Simulation summary

ZnGe(NH3)2S3 (R3) | HSE06 | calculated band gap E$_{g}$: 3.40 eV
ScZr$_{3}$N$_{5}$ (Cm) | r²SCAN | calculated band gap E$_{g}$: 1.18 eV
PdAs2O6 (P-31m) | HSE06 | calculated band gap E$_{g}$: 3.46 eV
Ga$_{6}$Bi (R-3m) | r²SCAN | calculated band gap E$_{g}$: 0.00 eV